First-principles data

alpha-copper indium diselenide; DFT (PBEsol); formation energy from the elements: -0.41 eV atom⁻¹; vs observed: formation enthalpy = -0.52 eV/atom
Al7As2Sb5 (space group #160); DFT-LDA; formation energy from the elements: -0.25 eV atom⁻¹